First-principles data

TaMnLaSrO6 (space group Pc, no. 7), T = 600 K / r²SCAN+U / frequency at 50% cumulative lattice thermal conductivity: 48 cm-1 / frequency at 90% cumulative lattice thermal conductivity: 160 cm-1
barium iron selenide (BaFe2Se3) (space group Pmc2_1, no. 26), T = 300 K / r²SCAN+rVV10 / frequency at 50% cumulative lattice thermal conductivity: 38 cm-1 / frequency at 90% cumulative lattice thermal conductivity: 196 cm-1
Ba2HOBr (space group P3m1, no. 156), T = 600 K / r²SCAN+rVV10 / frequency at 50% cumulative lattice thermal conductivity: 51 cm-1 / frequency at 90% cumulative lattice thermal conductivity: 91 cm-1
LaAgO2 (space group P63/mmc), at 300 K / r2SCAN / frequency at 50% cumulative lattice thermal conductivity: 40 cm-1 / frequency at 90% cumulative lattice thermal conductivity: 125 cm-1
Y2Pd2O5 (space group P42/m), at 600 K / r2SCAN / frequency at 50% cumulative lattice thermal conductivity: 61 cm-1 / frequency at 90% cumulative lattice thermal conductivity: 202 cm-1
chalcopyrite BeGeP2, T = 600 K / r2SCAN / frequency at 50% cumulative lattice thermal conductivity: 78 cm-1 / frequency at 90% cumulative lattice thermal conductivity: 143 cm-1
NbS2Br2 (space group P-1, no. 2), T = 600 K / r²SCAN+rVV10 / frequency at 50% cumulative lattice thermal conductivity: 43 cm-1 / frequency at 90% cumulative lattice thermal conductivity: 96 cm-1
HgInAsSe (space group R3m), at 300 K / r²SCAN+rVV10 / frequency at 50% cumulative lattice thermal conductivity: 43 cm-1 / frequency at 90% cumulative lattice thermal conductivity: 91 cm-1
ordered Mg0.75Cd0.25O (space group Pmn2_1, no. 31), T = 300 K / r2SCAN / frequency at 50% cumulative lattice thermal conductivity: 53 cm-1 / frequency at 90% cumulative lattice thermal conductivity: 256 cm-1
TaOBr2Cl (space group C2/m), at 600 K / r²SCAN+rVV10 / frequency at 50% cumulative lattice thermal conductivity: 132 cm-1 / frequency at 90% cumulative lattice thermal conductivity: 729 cm-1
silver indium selenide (AgIn5Se8) (space group P-42m, no. 111), T = 300 K / r²SCAN+rVV10 / frequency at 50% cumulative lattice thermal conductivity: 29 cm-1 / frequency at 90% cumulative lattice thermal conductivity: 65 cm-1
zirconium trisulphide (ZrS3) (space group P2_1/m, no. 11), T = 600 K / r²SCAN+rVV10 / frequency at 50% cumulative lattice thermal conductivity: 62 cm-1 / frequency at 90% cumulative lattice thermal conductivity: 157 cm-1
rubidium tin oxide (Rb2SnO2) (space group P2_12_12_1, no. 19), T = 300 K / r2SCAN / frequency at 50% cumulative lattice thermal conductivity: 28 cm-1 / frequency at 90% cumulative lattice thermal conductivity: 237 cm-1
spinel zinc thioindate, T = 300 K / r2SCAN / frequency at 50% cumulative lattice thermal conductivity: 33 cm-1 / frequency at 90% cumulative lattice thermal conductivity: 94 cm-1
strontium bismuth aluminum oxide (Sr3BiAlO6) (space group P2_1/c, no. 14), T = 600 K / r2SCAN / frequency at 50% cumulative lattice thermal conductivity: 53 cm-1 / frequency at 90% cumulative lattice thermal conductivity: 476 cm-1
calcium copper oxide (CaCu2O3) (space group Pmmn, no. 59), T = 600 K / r2SCAN / frequency at 50% cumulative lattice thermal conductivity: 77 cm-1 / frequency at 90% cumulative lattice thermal conductivity: 230 cm-1
A15 RhNb3, T = 600 K / r2SCAN / frequency at 50% cumulative lattice thermal conductivity: 113 cm-1 / frequency at 90% cumulative lattice thermal conductivity: 195 cm-1
magnesium manganese selenide (MgMn3Se4) (space group Pmn2_1, no. 31), T = 300 K / r²SCAN+rVV10 / frequency at 50% cumulative lattice thermal conductivity: 35 cm-1 / frequency at 90% cumulative lattice thermal conductivity: 76 cm-1
triclinic tungstia, T = 300 K / r2SCAN / frequency at 50% cumulative lattice thermal conductivity: 83 cm-1 / frequency at 90% cumulative lattice thermal conductivity: 298 cm-1
BaPr2PdO5 (space group P4/mbm), at 300 K / r2SCAN / frequency at 50% cumulative lattice thermal conductivity: 62 cm-1 / frequency at 90% cumulative lattice thermal conductivity: 275 cm-1
rubidium copper oxide (RbCuO2) (space group Cmcm, no. 63), T = 300 K / r2SCAN / frequency at 50% cumulative lattice thermal conductivity: 158 cm-1 / frequency at 90% cumulative lattice thermal conductivity: 337 cm-1
potassium gadolinium fluoride (K2GdF5) (space group Pnma, no. 62), T = 300 K / r2SCAN / frequency at 50% cumulative lattice thermal conductivity: 42 cm-1 / frequency at 90% cumulative lattice thermal conductivity: 143 cm-1
ordered In0.75Al0.25P (space group P-43m, no. 215), T = 300 K / r2SCAN / frequency at 50% cumulative lattice thermal conductivity: 50 cm-1 / frequency at 90% cumulative lattice thermal conductivity: 75 cm-1
barium cobalt indium oxide (Ba2CoInO5) (space group P2_1, no. 4), T = 300 K / r²SCAN+U / frequency at 50% cumulative lattice thermal conductivity: 46 cm-1 / frequency at 90% cumulative lattice thermal conductivity: 137 cm-1
BaZnOS (space group Cmcm), at 600 K / r2SCAN / frequency at 50% cumulative lattice thermal conductivity: 47 cm-1 / frequency at 90% cumulative lattice thermal conductivity: 181 cm-1
CaP2S6 (space group C2/c, no. 15), T = 300 K / r2SCAN / frequency at 50% cumulative lattice thermal conductivity: 46 cm-1 / frequency at 90% cumulative lattice thermal conductivity: 427 cm-1
orthorhombic sodium metatantalate (space group Pnma, no. 62), T = 300 K / r2SCAN / frequency at 50% cumulative lattice thermal conductivity: 93 cm-1 / frequency at 90% cumulative lattice thermal conductivity: 343 cm-1
RhSeF (space group P3m1), at 600 K / r²SCAN+rVV10 / frequency at 50% cumulative lattice thermal conductivity: 79 cm-1 / frequency at 90% cumulative lattice thermal conductivity: 134 cm-1
SrBr2 (space group P4/n), at 300 K / r²SCAN+rVV10 / frequency at 50% cumulative lattice thermal conductivity: 26 cm-1 / frequency at 90% cumulative lattice thermal conductivity: 115 cm-1
CrPSe3S (space group C2/m, no. 12), T = 600 K / r²SCAN+rVV10 / frequency at 50% cumulative lattice thermal conductivity: 37 cm-1 / frequency at 90% cumulative lattice thermal conductivity: 119 cm-1
rubidium dysprosium oxide (RbDyO2) (space group R-3m, no. 166), T = 300 K / r2SCAN / frequency at 50% cumulative lattice thermal conductivity: 84 cm-1 / frequency at 90% cumulative lattice thermal conductivity: 157 cm-1
ordered W0.5Mo0.5S2 (space group P-6m2, no. 187), T = 300 K / r²SCAN+rVV10 / frequency at 50% cumulative lattice thermal conductivity: 106 cm-1 / frequency at 90% cumulative lattice thermal conductivity: 154 cm-1